HSE06 on r2SCAN geometries predicts that a Zn atom (bonded to 5 O; 3.93 Å from the defect) at an O vacancy holding two H (charge +2; as one H on metal and a hydroxyl; the missing O was bonded to 1 In and 2 Ga; nearest metals Ga at 1.9 Å, Ga at 2.1 Å, In at 2.3 Å, Zn at 2.9 Å and Zn at 3.1 Å) in amorphous InGaZnO4 (remark: such values missed their lab check; a learned potential made the glass; includes a lasting rearrangement of the glass) has a quadrupole coupling C_Q of ⁶⁷Zn of 19.3 MHz.